We ran SevenNet-l3i5 (machine-learned potential) on SrCa3Cl4Br4 (Cm, no. 8) and found that its E_f is -2.3 eV per atom.
When Ta3Al2 (P4/mbm, no. 127) is calculated with PET-MAD-S 1.6 (machine-learned potential), the E_f is -0.3 eV per atom.
When TiPdSi2 (Pmn2_1, no. 31) is calculated with DFT-r2SCAN, the E_f is -0.5 eV per atom.
We ran DFT-HSE06 on La2RhPtGa6 (Amm2, no. 38) and found that its E_f is -0.9 eV per atom.
When AgIrS2 (R-3m) is calculated with DFT (LDA), the E_f is -0.2 eV per atom.
We ran DFT-r2SCAN on LiAgO2 (Pmna, no. 53) and found that its E_f is -0.9 eV per atom.
We ran DFT-HSE06 on Li2Sn2Se3 (C2/m) and found that its E_f is -0.8 eV per atom.
When MoSnS4 (I-4, no. 82) is calculated with PET-OMat-S (machine-learned potential), the E_f is -0.3 eV per atom.
We ran SevenNet-l3i5 (machine-learned potential) on Sc3GaO6 (P-3m1, no. 164) and found that its E_f is -2.9 eV per atom.
When Ba2Zn (Amm2, no. 38) is calculated with PET-OMat-S (machine-learned potential) (remark: doubtful: it relaxed to a cell whose proportions differ from the given one's by over 8%), the E_f is 0.0 eV per atom.
When KNaLiVS4 (I-4, no. 82) is calculated with DFT (LDA), the E_f is -1.2 eV per atom.
When Ga4N3P (Cm, no. 8) is calculated with DFT (LDA), the E_f is -0.4 eV per atom.
We ran mBEEF on Ca2ZnF6 (P-3m1, no. 164) and found that its E_f is -3.5 eV per atom.
When MgGa2SeSTe2 (P1, no. 1) is calculated with r2SCAN+SOC, the E_f is -0.8 eV per atom.
We ran LAK on HgTlAlSeTe3 (P1, no. 1) (remark: doubtful: it includes the strain energy of another functional's geometry) and found that its E_f is -0.3 eV per atom.
When rhombohedral Ba2BiSbO6 is calculated with DFT-PBEsol, the E_f is -2.1 eV per atom.
We ran DFT-r2SCAN on Ba2H2BrCl3 (Pm, no. 6) and found that its E_f is -2.1 eV per atom.
When BaAl2SiSn (P3m1) is calculated with DFT-HSE06, the E_f is -0.3 eV per atom.
We ran optB86b-vdW on In2Ga (C2/m, no. 12) (remark: doubtful: it includes the strain energy of another functional's geometry) and found that its E_f is 0.0 eV per atom.
We ran LAK on Ca2NH (P-3m1, no. 164) and found that its E_f is -0.8 eV per atom.
We ran optB86b-vdW on Cd2HgZn3Te6 (P3m1, no. 156) (remark: doubtful: it includes the strain energy of another functional's geometry) and found that its E_f is -0.3 eV per atom.
We ran DFT-PBEsol on Cu2MgIn2Se5 (Cm, no. 8) and found that its E_f is -0.5 eV per atom.
We ran DFT-r2SCAN on YCuAs (P6_3/mmc, no. 194) and found that its E_f is -1.0 eV per atom.
When BaPbBO3Br (P3, no. 143) is calculated with SevenNet-0 (machine-learned potential), the E_f is -2.2 eV per atom.
When HfTaNb4N6 (P-6m2) is calculated with r2SCAN+SOC, the E_f is -1.4 eV per atom.
When SrSn2Ge2 (P-3m1, no. 164) is calculated with DFT-HSE06, the E_f is -0.2 eV per atom.
When TaBS (R-3m, no. 166) is calculated with DFT (LDA), the E_f is -1.1 eV per atom.
When TaWGe2Si2 (C2/m, no. 12) is calculated with PBEsol+SOC (remark: doubtful: it includes the strain energy of another functional's geometry), the E_f is -0.3 eV per atom.
When NaInTe2 (P-4m2) is calculated with PET-MAD-S 1.6 (machine-learned potential), the E_f is -0.7 eV per atom.
When LiAgRuH6 (P-6m2, no. 187) is calculated with RPA@r2SCAN, the E_f is 0.3 eV per atom.
When TiMoN2 (Pnnm, no. 58) is calculated with OFR2 (remark: doubtful: it includes the strain energy of another functional's geometry), the E_f is -1.2 eV per atom.
When Zr2CdC (P6_3/mmc, no. 194) is calculated with DFT-HSE06 (remark: doubtful: it includes the strain energy of another functional's geometry), the E_f is -0.7 eV per atom.